Computed values

compound	space group	system	functional	result	observed
Li2Ba3Cu2MgGe2SiS12	P1	P on S's site	the study of a defect (r2SCAN, against HSE06's band edges)	formation energy of the defect with the Fermi level at mid-gap, under growth conditions that favour it 1.06 eV; acceptor PL peak energy 1.70 eV	-
AlN5Ta4	P6_3/mmc, no. 194	-	a learned potential, on a structure that the potential relaxed and DFT didn't	equilibrium volume V0 from ML force field relaxation only (no DFT relaxation) 10.15 Å³ per atom; MLFF formation energy E_form of the MLFF-optimised structure without DFT re-optimisation -1.305 eV per atom; MLP-predicted formation energy with respect to competing phases for a structure relaxed by the MLP only, without DFT 43 meV per atom	-
Au2Pt	P-3m1, no. 164	-	r²SCAN	incompressibility 191 GPa	-
Ge3H6O4RuSr12	Im-3, no. 204	-	r²SCAN	incompressibility 54 GPa	-
Al2MgP4Si	Pc, no. 7	-	r²SCAN	density 2.30 g/cm³; cohesive energy (E_coh) 4.00 eV per atom	-
SmWN3	Pna21	-	HSE	cell volume per atom 12.3 Å³ per atom	-
CoSbS	P213	Fe on Co's site	r2SCAN, against HSE06's band edges	donor transition level below the conduction band minimum 0.81 eV; deepest defect transition level, from the nearer of the VBM and CBM 0.60 eV; acceptor level above the VBM 0.94 eV; classical capture barrier height in the configuration coordinate diagram 0.88 eV; acceptor PL peak energy 0.68 eV	-
Au3Cu2K	P6/mmm, no. 191	(10-10) facet	r2SCAN+rVV10	work function Φ 3.30 eV	-
tetragonal SiS2	I-42d	-	r2SCAN+rVV10	shear modulus 23 GPa; Young's modulus E 56 GPa	-
As2K2Si	Ibam, no. 72	-	r2SCAN+rVV10	cell volume per atom 29.0 Å³ per atom	-
AlAu5Ca	I-4m2, no. 119	(321) facet	r²SCAN	surface energy per unit area 0.91 J/m2	-
NaCu5S3	Cmcm	-	HSE	calculated Eg^dir 1.75 eV	NaCu5S3 (P6322): optical gap = 0.49 eV (hydrothermally synthesised, diffuse reflectance)
Ge4Ni3Pt	Pm, no. 6	-	r²SCAN	density 9.73 g/cm³; formation energy with respect to competing phases 7 meV per atom; cohesive energy (E_coh) 4.71 eV per atom; N(EF) 0.32 per eV per atom	-
AgCuMgSiTe4	I-4, no. 82	-	HSE	formation energy per atom -0.40 eV per atom	-
1T-Cl2V	P-3m1, no. 164	-	r2SCAN+rVV10	formation energy per atom -1.77 eV per atom	formation enthalpy = -452 kJ/mol (298 K)
Al4Li2MgTe8	C2, no. 5	-	r2SCAN+rVV10	shear modulus 15 GPa; Young's modulus E 39 GPa	-